Computed values

At the GFN1-xTB (tight binding) level, tetragonal ordered AlAs₀.₅P₀.₅ in P4̄m2 shows a ΔE_mix vs. F4̄3m AlAs and F4̄3m AlP of -28.20 meV atom⁻¹.